Simulation summary

At the r2SCAN meta-GGA level, silver indium selenide (AgInSe$_{2}$) (Pmn2$_{1}$) shows a DOS within ~0.4 eV of E$_{F}$ of 0.068 states/eV per atom.
According to DFT-LDA, ZrTiGe2 (Pmma) has a DOS within ~0.4 eV of E$_{F}$ of 0.544 states/eV per atom.
According to WC, NbMoRu$_{2}$Co$_{2}$ (P$\bar{6}$m2) (1 + 1 superlattice) (remark: doubtful: the average over energy may be far from the value at the Fermi level itself, and can even change the other way) has a DOS within ~0.4 eV of E$_{F}$ of 0.708 states/eV per atom.
At the DFT-LDA level, ZrWSe4 (Cm) shows a DOS within ~0.4 eV of E$_{F}$ of 0.562 states/eV per atom.